Crystal	Space group	Case	Method	Remark	Result
ScAl	Pm-3m	interstitial He, most stable site, He next to 2 Sc	r2SCAN meta-GGA	-	shortest helium-scandium distance 1.84 Å; distance from He to the nearest ideal Sc lattice site 1.69 Å
H at an interstitial site in amorphous InGaZnO₄ formed by cooling at 3 K/ps	-	Fermi energy at EC, chemical potential set by ½H₂	HISS	a learned potential made the glass; the activation energy is too high, to judge by measurements	standard deviation among samples of the sum E_f(most stable site) + long-range Em, charge +1 0.12 eV